bare m-HfO2(-111) surface, Ti atom (in I3Ti; bonded to 3 I, and to 2 O of the surface) of reacted TiI4 (split into I3Ti (on Hf and O) and I (on Hf)), adsorbed at an areal density of 0.76/nm² by r2SCAN ΔSCF on r2SCAN+rVV10 geometries (remark: not checked against measurements; other products may be lower; less sure for a transition metal in a compound) => initial-state part of the Ti 2p3/2 shift (relative to Ti bonded to 4 I in gaseous titanium tetraiodide) -0.02 eV
clean InP(110) surface, Ti atom (in Cl3Ti; bonded to 3 Cl, and to P of the surface) of the adsorbed product of the step TiCl4 → TiCl3* + Cl*, adsorbed at an areal density of 0.68/nm² by r2SCAN ΔSCF on r2SCAN+rVV10 geometries (remark: not checked against measurements; the product may have lower forms; less sure for a transition metal in a compound) => initial-state part of the Ti 2p3/2 shift (relative to Ti bonded to 4 Cl in gaseous TiCl4) -0.48 eV
chlorinated rutile TiO2(110), with 2.6 terminal Cl and 2.6 bridging Cl per nm², surface Ti atom (bonded to 5 O, and to Br of the adsorbate; 2.4 Å below the adsorbate-free surface's top heavy atom) beside reacted HBr (split into Br (on Ti) and H (on O)), coverage 0.87 per nm² by r2SCAN ΔSCF on r2SCAN+rVV10 geometries (remark: its lab check passed, but had no case like this; the substrate's Ti line converged slowly; other products may be lower; less sure for a transition metal in a compound) => initial-state part of the Ti 2p3/2 shift (relative to the substrate's own line) -0.06 eV
clean GaAs(110) surface, Ti atom (in Cl3Ti; bonded to 3 Cl, and to As of the surface) of the adsorbed product of the step TiCl4 → TiCl3* + Cl*, adsorbed at an areal density of 0.74/nm² by r2SCAN ΔSCF on r2SCAN+rVV10 geometries (remark: not checked against measurements; the product may have lower forms; less sure for a transition metal in a compound) => initial-state part of the Ti 2p3/2 shift (relative to Ti bonded to 4 Cl in gaseous TiCl4) -0.45 eV